| compound | symmetry | system | theory | density of states within about 0.2 eV of the Fermi level [states/eV per atom] |
|---|---|---|---|---|
| Rh$_2$Sn$_3$ (11$\bar{2}$0) surface | No. 194 | 6.3 Å thin film | HSE06 hybrid DFT | 0.470 |